First-principles data

Formula, Space group, Method, Result
monoclinic Y4Hf3Ti3O18, Cm, DFT (PBEsol), calculated minimum direct energy gap 2.539 eV
monoclinic Rb2KNaCu2P2, Pm, PET-OMat-S (machine-learned potential), E_form -0.3 eV per atom